HSE06 gives Co₆NiPd (space group Pm, No. 6) (Pm ordering, 67% unlike pairs) (remark: doubtful: it includes the strain energy of another functional's geometry) an energy of formation of -0.09 eV/atom.
PET-OMat-S (machine-learned potential) gives Y₃FeSn (space group Pm3̄m, No. 221) a longitudinal speed of sound in a polycrystal of 3.897 km/s, a transverse speed of sound in a polycrystal of 2.006 km/s and an elastic Debye temperature of 223.9 K.
OFR2 predicts that Fe3GeO4 (space group I-42m) (at 3 GPa) (remark: not the ground state) has a density of states within about 0.2 eV of the Fermi level of 0.468 states/eV per atom, a spin polarisation near the Fermi level of -99.99 % and a largest spin moment on one atom of 3.621 μB.
PBEsol+DMFT predicts that NaCrSe₂ (space group R3̄m, No. 166) has a largest lasting moment of a d shell in the paramagnet of 3.202 μB and a largest instantaneous moment of a d shell of 3.398 μB.
r2SCAN predicts that FrKScAgCl₆ (space group F4̄3m, No. 216) has a volume of 28.3 Å³/atom.
optB88-vdW gives In₂AlN₂Sb (space group P3̄m1, No. 164) a volume of 16.5 Å³/atom.
vdW-DF-cx predicts that Fe₂Pt₃Pd₇ (space group C2/m, No. 12) ([010]–[100] shear strain: +1.8%) has a net moment of 0.74 μB/atom.
r²SCAN-L gives ZrCrSi₄C₆ (space group Pmm2, No. 25) (uniaxial [001] strain of -2%) a net moment of 0.15 μB/atom.
LDA predicts that Ca₂MnI₆ (space group P3̄1m, No. 162) (at 2 gigapascals) has a net moment of 0.56 μB/atom.
vdW-DF-cx predicts that VIr₂Zn (space group P4/mmm, No. 123) has a calculated band gap of 0.00 eV.
PBEsol predicts that MnBPb (space group P2₁/m, No. 11) (moments alternating up-down-up-down) has a density of states within about 0.4 eV of the Fermi level of 0.637 states/eV per atom, a largest spin moment on one atom of 2.272 μB and an energy relative to the parallel start of -60.44 meV per Mn atom.
HSE06+D3(BJ) gives C₁₆Cl₈N₂ (space group P1̄, No. 2) a calculated band gap of 1.85 eV.